Relaxed structures from a DFT study of the etch step (*Ge)3GeBr + H2O(g) + H2O(g) → (*Ge)3Ge(OH) + HBr(g) + H2O(g) (H2O replacing Br, with a second H2O as the proton's relay) on Ge(111), with one Br on each top Ge atom

They can include metastable forms and reference structures, such as a clean host or a free molecule. Learned potentials proposed many of the starting structures, and made any amorphous part.

A slab (Br9Ge54H13O2), relaxed in r2SCAN+rVV10 with the first 27 atoms held:
78
Lattice="11.9997 0 0 -5.9999 10.3921 0 0 0 27.5" pbc="T T F"
H 0 0 6
H 4 0 6
H 8 0 6
H -2 3.464 6
H 2 3.464 6
H 6 3.464 6
H -4 6.928 6
H 0 6.928 6
H 4 6.928 6
Ge 0 0 7.541
Ge 4 0 7.541
Ge 8 0 7.541
Ge -2 3.464 7.541
Ge 2 3.464 7.541
Ge 6 3.464 7.541
Ge -4 6.928 7.541
Ge 0 6.928 7.541
Ge 4 6.928 7.541
Ge 0 2.309 8.358
Ge 4 2.309 8.358
Ge 8 2.309 8.358
Ge -2 5.773 8.358
Ge 2 5.773 8.358
Ge 6 5.773 8.358
Ge -4 9.237 8.358
Ge 0 9.237 8.358
Ge 4 9.237 8.358
Ge 0.006 2.306 10.794
Ge 4.005 2.308 10.794
Ge 8.006 2.307 10.794
Ge -1.995 5.772 10.795
Ge 2.006 5.773 10.795
Ge 6.006 5.771 10.794
Ge -3.994 9.238 10.793
Ge 0.007 9.236 10.795
Ge 4.006 9.235 10.794
Ge 2.008 1.153 11.619
Ge 6.007 1.153 11.615
Ge 10.008 1.152 11.612
Ge 0.008 4.615 11.612
Ge 4.008 4.616 11.615
Ge 8.007 4.615 11.614
Ge -1.993 8.081 11.612
Ge 2.008 8.081 11.621
Ge 6.009 8.08 11.611
Ge 2.007 1.149 14.069
Ge 10.019 1.149 14.057
Ge 6.011 1.152 14.064
Ge 0.009 4.609 14.061
Ge 4.012 4.613 14.064
Ge 8.012 4.616 14.064
Ge -1.997 8.082 14.061
Ge 2.012 8.08 14.074
Ge 6.012 8.087 14.057
Ge 8.016 0.002 14.844
Ge -1.99 3.455 14.847
Ge 2.014 3.459 14.846
Ge 6.015 3.46 14.847
Ge -3.993 6.924 14.846
Ge 0.007 6.921 14.828
Ge 4.019 6.923 14.842
Ge -1.987 10.39 14.847
Ge -5.986 10.388 14.865
Br -0.03 6.895 17.149
Br 8.076 0.031 17.155
Br -1.98 3.446 17.153
Br 2.019 3.46 17.156
Br 6.018 3.456 17.155
Br -3.988 6.926 17.152
Br 4.083 6.954 17.154
Br -1.982 10.385 17.158
Br 5.963 10.355 17.158
H 2.107 7.242 19.192
H 1.338 8.543 19.205
O 1.896 7.99 19.762
H 3.507 8.952 19.936
O 4.34 9.454 19.915
H 4.567 9.581 20.839

A slab (Br8Ge54H10O), relaxed in r2SCAN+rVV10 with the first 27 atoms held:
73
Lattice="11.9997 0 0 -5.9999 10.3921 0 0 0 27.5" pbc="T T F"
H 0 0 6
H 4 0 6
H 8 0 6
H -2 3.464 6
H 2 3.464 6
H 6 3.464 6
H -4 6.928 6
H 0 6.928 6
H 4 6.928 6
Ge 0 0 7.541
Ge 4 0 7.541
Ge 8 0 7.541
Ge -2 3.464 7.541
Ge 2 3.464 7.541
Ge 6 3.464 7.541
Ge -4 6.928 7.541
Ge 0 6.928 7.541
Ge 4 6.928 7.541
Ge 0 2.309 8.358
Ge 4 2.309 8.358
Ge 8 2.309 8.358
Ge -2 5.773 8.358
Ge 2 5.773 8.358
Ge 6 5.773 8.358
Ge -4 9.237 8.358
Ge 0 9.237 8.358
Ge 4 9.237 8.358
Ge 0.003 2.307 10.794
Ge 4.001 2.313 10.8
Ge 8 2.307 10.794
Ge -1.997 5.771 10.795
Ge 2.003 5.771 10.793
Ge 6.001 5.767 10.792
Ge -3.994 9.237 10.793
Ge 0.003 9.236 10.795
Ge 4.001 9.235 10.79
Ge 2.003 1.152 11.622
Ge 6.002 1.152 11.62
Ge 10.003 1.151 11.609
Ge 0.005 4.615 11.615
Ge 4.003 4.622 11.629
Ge 8.004 4.614 11.615
Ge -1.994 8.079 11.619
Ge 2.005 8.079 11.611
Ge 6.006 8.078 11.596
Ge 6.007 8.073 14.035
Ge 2.01 1.158 14.076
Ge 6.004 1.157 14.073
Ge 10.003 1.154 14.058
Ge 0.007 4.618 14.064
Ge 4.006 4.633 14.082
Ge 8.004 4.615 14.064
Ge -1.989 8.077 14.07
Ge 2.02 8.072 14.056
Ge -1.991 3.461 14.843
Ge -3.994 6.927 14.836
Ge 0.019 6.928 14.843
Ge 2.006 10.379 14.829
Ge 6.005 10.376 14.817
Ge 2.01 3.468 14.852
Ge 6.004 3.466 14.853
Ge 4.023 6.934 14.883
Ge -1.991 10.385 14.853
O 4.041 6.846 16.657
Br 7.966 6.905 17.147
H 4.269 7.694 17.061
Br 5.937 10.249 17.138
Br 2.038 10.306 17.145
Br 10.013 3.43 17.152
Br 2.014 3.464 17.16
Br 6 3.464 17.161
Br 0.047 6.907 17.152
Br -2 10.373 17.162

A slab (Br8Ge54H10O), relaxed in r2SCAN+rVV10 with the first 27 atoms held:
73
Lattice="11.9997 0 0 -5.9999 10.3921 0 0 0 27.5" pbc="T T F"
H 0 0 6
H 4 0 6
H 8 0 6
H -2 3.464 6
H 2 3.464 6
H 6 3.464 6
H -4 6.928 6
H 0 6.928 6
H 4 6.928 6
Ge 0 0 7.541
Ge 4 0 7.541
Ge 8 0 7.541
Ge -2 3.464 7.541
Ge 2 3.464 7.541
Ge 6 3.464 7.541
Ge -4 6.928 7.541
Ge 0 6.928 7.541
Ge 4 6.928 7.541
Ge 0 2.309 8.358
Ge 4 2.309 8.358
Ge 8 2.309 8.358
Ge -2 5.773 8.358
Ge 2 5.773 8.358
Ge 6 5.773 8.358
Ge -4 9.237 8.358
Ge 0 9.237 8.358
Ge 4 9.237 8.358
Ge 0.005 2.308 10.791
Ge 4.002 2.315 10.799
Ge 8 2.307 10.791
Ge -1.996 5.77 10.793
Ge 2.004 5.772 10.79
Ge 6.005 5.769 10.79
Ge -3.994 9.239 10.79
Ge 0.006 9.237 10.792
Ge 4.004 9.234 10.789
Ge 2.004 1.155 11.616
Ge 6.005 1.153 11.616
Ge 10.004 1.151 11.603
Ge 0.007 4.616 11.61
Ge 4.004 4.625 11.621
Ge 8.005 4.615 11.611
Ge -1.992 8.08 11.612
Ge 2.006 8.079 11.605
Ge 6.008 8.077 11.596
Ge 2.021 8.073 14.046
Ge 6.005 8.072 14.035
Ge 2.014 1.16 14.068
Ge 6.008 1.157 14.068
Ge 10.008 1.154 14.05
Ge 0.009 4.617 14.058
Ge 4.007 4.633 14.074
Ge 8.007 4.617 14.059
Ge -1.988 8.079 14.062
Ge -1.99 3.461 14.836
Ge 2.013 3.468 14.847
Ge 6.006 3.466 14.846
Ge -3.993 6.929 14.83
Ge 0.019 6.928 14.832
Ge -5.99 10.378 14.812
Ge -1.989 10.387 14.845
Ge 2.013 10.378 14.822
Ge 4.017 6.932 14.876
O 4.028 6.841 16.649
Br 10.017 3.428 17.144
Br 0.054 6.908 17.14
Br 7.974 6.911 17.139
H 4.138 7.709 17.059
Br 2.048 10.292 17.14
Br 5.957 10.26 17.133
Br 2.017 3.463 17.155
Br 6.005 3.464 17.154
Br -1.989 10.372 17.152

A slab (Br8Ge54H10O), relaxed in r2SCAN+rVV10 with the first 27 atoms held:
73
Lattice="11.9997 0 0 -5.9999 10.3921 0 0 0 27.5" pbc="T T F"
H 0 0 6
H 4 0 6
H 8 0 6
H -2 3.464 6
H 2 3.464 6
H 6 3.464 6
H -4 6.928 6
H 0 6.928 6
H 4 6.928 6
Ge 0 0 7.541
Ge 4 0 7.541
Ge 8 0 7.541
Ge -2 3.464 7.541
Ge 2 3.464 7.541
Ge 6 3.464 7.541
Ge -4 6.928 7.541
Ge 0 6.928 7.541
Ge 4 6.928 7.541
Ge 0 2.309 8.358
Ge 4 2.309 8.358
Ge 8 2.309 8.358
Ge -2 5.773 8.358
Ge 2 5.773 8.358
Ge 6 5.773 8.358
Ge -4 9.237 8.358
Ge 0 9.237 8.358
Ge 4 9.237 8.358
Ge 0.002 2.308 10.794
Ge 4.002 2.304 10.793
Ge 8.003 2.308 10.794
Ge -1.997 5.775 10.794
Ge 1.999 5.776 10.791
Ge 6.005 5.776 10.791
Ge -3.999 9.235 10.797
Ge 0.006 9.235 10.798
Ge 4.003 9.235 10.793
Ge 2.003 1.152 11.62
Ge 6.006 1.153 11.62
Ge 10.004 1.151 11.614
Ge 0.003 4.617 11.613
Ge 4.004 4.618 11.591
Ge 8.005 4.617 11.612
Ge -1.995 8.083 11.621
Ge 2.009 8.08 11.624
Ge 6.001 8.081 11.622
Ge 4.003 4.607 14.029
Ge 2 1.14 14.073
Ge 6.011 1.14 14.073
Ge 10.006 1.147 14.063
Ge 0.002 4.618 14.062
Ge 8.008 4.618 14.061
Ge -1.994 8.074 14.073
Ge 2.024 8.063 14.074
Ge 5.987 8.063 14.071
Ge -1.994 3.456 14.843
Ge 2.009 3.458 14.823
Ge 6.001 3.46 14.82
Ge -4 6.927 14.846
Ge 0.014 6.926 14.849
Ge 2.013 10.374 14.848
Ge 6.001 10.373 14.847
Ge 4.007 6.887 14.888
Ge -1.993 10.385 14.853
O 4.005 6.925 16.664
Br 2.06 3.552 17.14
Br 5.951 3.565 17.139
H 4.063 6.041 17.051
Br 4.012 0.017 17.162
Br -1.993 3.465 17.153
Br 0.041 6.933 17.158
Br 7.977 6.935 17.156
Br 2.027 10.371 17.156
Br 5.993 10.368 17.155

A slab (Br8Ge54H10O), relaxed in r2SCAN+rVV10 with the first 27 atoms held:
73
Lattice="11.9997 0 0 -5.9999 10.3921 0 0 0 27.5" pbc="T T F"
H 0 0 6
H 4 0 6
H 8 0 6
H -2 3.464 6
H 2 3.464 6
H 6 3.464 6
H -4 6.928 6
H 0 6.928 6
H 4 6.928 6
Ge 0 0 7.541
Ge 4 0 7.541
Ge 8 0 7.541
Ge -2 3.464 7.541
Ge 2 3.464 7.541
Ge 6 3.464 7.541
Ge -4 6.928 7.541
Ge 0 6.928 7.541
Ge 4 6.928 7.541
Ge 0 2.309 8.358
Ge 4 2.309 8.358
Ge 8 2.309 8.358
Ge -2 5.773 8.358
Ge 2 5.773 8.358
Ge 6 5.773 8.358
Ge -4 9.237 8.358
Ge 0 9.237 8.358
Ge 4 9.237 8.358
Ge 0.004 2.307 10.794
Ge 4.003 2.305 10.794
Ge 8.003 2.308 10.795
Ge -1.998 5.774 10.794
Ge 2.003 5.772 10.791
Ge 6.004 5.774 10.793
Ge -4.002 9.233 10.801
Ge 0.001 9.237 10.795
Ge 4.005 9.236 10.793
Ge 2.004 1.152 11.621
Ge 6.005 1.152 11.618
Ge 10.005 1.152 11.614
Ge 0.005 4.616 11.609
Ge 4.006 4.616 11.603
Ge 8.005 4.617 11.614
Ge -1.996 8.081 11.621
Ge 2.006 8.082 11.604
Ge 5.999 8.077 11.628
Ge 4.008 4.623 14.044
Ge 2.016 8.076 14.046
Ge 2.002 1.144 14.075
Ge 10.005 1.15 14.064
Ge 6.007 1.151 14.07
Ge 0.003 4.614 14.057
Ge 8.003 4.616 14.064
Ge -2.001 8.078 14.075
Ge 5.992 8.071 14.082
Ge -1.994 3.46 14.843
Ge 2.015 3.464 14.821
Ge 6 3.463 14.838
Ge 0.017 6.928 14.824
Ge 2.008 10.38 14.839
Ge 4.001 6.918 14.881
Ge 8 6.922 14.853
Ge -1.991 10.388 14.852
Ge 6.002 10.382 14.853
O 4.088 6.965 16.654
Br 6.005 3.5 17.148
Br 2.081 3.56 17.14
H 3.348 6.502 17.068
Br 0.126 6.931 17.142
Br 2.045 10.36 17.148
Br 4.022 0.001 17.162
Br -1.965 3.471 17.152
Br -3.997 6.925 17.16
Br -5.99 10.377 17.16

A slab (Br8Ge54H10O), relaxed in r2SCAN+rVV10 with the first 27 atoms held:
73
Lattice="11.9997 0 0 -5.9999 10.3921 0 0 0 27.5" pbc="T T F"
H 0 0 6
H 4 0 6
H 8 0 6
H -2 3.464 6
H 2 3.464 6
H 6 3.464 6
H -4 6.928 6
H 0 6.928 6
H 4 6.928 6
Ge 0 0 7.541
Ge 4 0 7.541
Ge 8 0 7.541
Ge -2 3.464 7.541
Ge 2 3.464 7.541
Ge 6 3.464 7.541
Ge -4 6.928 7.541
Ge 0 6.928 7.541
Ge 4 6.928 7.541
Ge 0 2.309 8.358
Ge 4 2.309 8.358
Ge 8 2.309 8.358
Ge -2 5.773 8.358
Ge 2 5.773 8.358
Ge 6 5.773 8.358
Ge -4 9.237 8.358
Ge 0 9.237 8.358
Ge 4 9.237 8.358
Ge 0.004 2.307 10.794
Ge 4.002 2.312 10.8
Ge 8.001 2.307 10.794
Ge -1.997 5.771 10.795
Ge 2.003 5.769 10.793
Ge 6.002 5.769 10.793
Ge -3.995 9.236 10.794
Ge 0.001 9.236 10.794
Ge 4.003 9.234 10.79
Ge 2.004 1.152 11.621
Ge 6.004 1.151 11.621
Ge 10.004 1.151 11.609
Ge 0.004 4.614 11.615
Ge 4.004 4.621 11.627
Ge 8.004 4.615 11.614
Ge -1.995 8.079 11.619
Ge 2.004 8.078 11.604
Ge 6.005 8.078 11.603
Ge 2.013 8.073 14.046
Ge 6 8.074 14.045
Ge 2.01 1.159 14.075
Ge 6.003 1.158 14.074
Ge 10.006 1.156 14.057
Ge 0.007 4.619 14.064
Ge 4.006 4.633 14.081
Ge 8.004 4.619 14.063
Ge -1.993 8.078 14.07
Ge -1.993 3.462 14.843
Ge -3.999 6.929 14.84
Ge 0.014 6.928 14.841
Ge -5.993 10.379 14.822
Ge 2.008 10.378 14.823
Ge 2.01 3.468 14.852
Ge 6.004 3.467 14.851
Ge 4.008 6.933 14.881
Ge -1.992 10.386 14.853
O 4.01 6.829 16.654
Br 7.972 6.903 17.149
H 4.029 7.701 17.071
Br 2.061 10.277 17.141
Br 5.959 10.273 17.141
Br 10.012 3.427 17.152
Br 2.019 3.46 17.159
Br 6.005 3.46 17.159
Br 0.049 6.903 17.151
Br -1.989 10.37 17.162
